DFT results

At the r²SCAN+rVV10 level, CuAlSe2 (copper aluminum selenide) (P42/m, tetragonal) shows a me* of 0.73 m_e.
At the r2SCAN meta-GGA level, V7Si (vanadium silicide) (I4/mmm, tetragonal) shows an imaginary part of the interband dielectric function at 0.5 eV of 87, an imaginary part of the interband dielectric function at 0.75 eV of 72, an imaginary part of the interband dielectric function at 1 eV of 61, an imaginary part of the interband dielectric function at 1.25 eV of 43, an imaginary part of the interband dielectric function at 1.5 eV of 27 and an imaginary part of the interband dielectric function at 2 eV of 18.